Calculated properties

| crystal | system | functional | remark | result |
|---|---|---|---|---|
| Si–N bond-breaking reaction between HF2⁻ and a cluster mimicking silicon nitride (Si(NH2)2(OH)-NHSiH3) under aqueous conditions | 6 further explicit waters, etchant at 1 mol/L, associative path | ωB97M-V/SMD//B3LYP-D4 | this method missed its lab check; the change with temperature is unreliable; probably overstates the barrier, as another protonated group would leave first; a lower path may exist; ωB97M-V's Si-N barriers are far below those from measured etch rates | ΔG‡(80 °C, largest rise from reactants or any earlier minimum) 72.4 kJ/mol; lg(k/s⁻¹) per bond from Eyring theory at 80 °C and c(etchant) = 1 mol/L 2.2 |
| vacancy of In beside an adatom of H in free-standing monolayer InSe | - | rev-vdW-DF2 | one charge is never the lowest in HSE06 (negative U); a lower state was found; such values missed their lab check | double donor level (+2/+1) above Ev -0.21 eV; double donor level (+2/+1) below Ec 1.68 eV; ε(+2/+1) − E_vac -6.37 eV |
| initially bare tetragonal SrTiO3(001), SrO-ended, after adsorbing 9.9 HF per nm² | 1.21 nm² cell | r2SCAN+rVV10 | a rebuilt layer, which a real surface needn't reach; from a provisional projection | mean ICOHP per F–Sr bond, added F with 2 Sr neighbours -0.94 eV; mean ICOBI per F–Sr bond, added F with 2 Sr neighbours 0.10 |
| amorphous phase of In-Ga-Zn-O with 1:4:1 cation stoichiometry | Ga atom (bonded to 4 O; 2.89 Å from the defect) at an O vacancy with one H 2.6 Å away (charge -1; as H on metal; the missing O was bonded to 1 In and 2 Ga; the metals nearest to the vacant site are Ga at 1.4 Å, In at 1.9 Å, Ga at 2.1 Å, Zn at 3.1 Å and Ga at 3.4 Å) | LAK on r2SCAN geometries | such values missed their lab check; a learned potential made the glass; metals trap two of the electrons, and in HSE06 such forms are almost never as stable as charge +1 | quadrupole interaction constant C_Q of the ⁷¹Ga nucleus 15.5 MHz |
| Si(111) with a monolayer of H (one on each outermost Si atom) | etch step (*Si)Ge(OH)3 + H(g) → *Si• + GeH(OH)3(g) (H• breaking the last Ge-Si back bond, from the Ge side), 1.15 nm² cell | RPBE//r2SCAN+rVV10 | not checked against measurements | ΔE_rxn with reactants and products at infinite separation -1.19 eV; reaction energy ΔEr (free reactants to adsorbed products, desorption excluded) -1.05 eV; desorption energy of the gas-phase product -0.14 eV |
| zircon-type hafnium silicate | Sc at the Hf position | DD-RSH-CAM | a lower state may be missing; a further charge may be stable; this method missed its lab check | highest thermodynamically stable charge state 1 e; lowest thermodynamically stable charge state -1 e |
| hydroxylated monoclinic HfO2(001), with 7.6 bridging OH per nm² | F atom (bonded to 2 Hf of the surface) of reacted NF3 (split into NO (with O from the slab, on O) and 3 × F (on Hf)), coverage 0.95 per nm² | HSE06 ΔSCF on r2SCAN+rVV10 geometries | not checked against measurements; other products may be lower | F 1s binding energy shift relative to F bonded to N in gas-phase NF3 -4.98 eV |
| the aqueous cleavage of the Si-N bond of SiF3-N(CH3)2 (a cluster model of SiCN) by HF2⁻ | 3 further explicit waters, etchant at 1 mol/L, associative path | ωB97M-V/SMD//B3LYP-D4 | this method missed its lab check; ωB97M-V's Si-N barriers are far below those from measured etch rates | gas-phase electronic contribution to ΔG‡ at 25 °C -1.2 kJ/mol; contribution of implicit solvation to the free energy of activation at 25 °C 71.8 kJ/mol; ZPE part of the Gibbs barrier (25 °C) -8.0 kJ/mol; ΔH_therm contribution to ΔG‡(25 °C) 1.9 kJ/mol; entropic component of the activation free energy (−TΔS, 25 °C) -6.2 kJ/mol |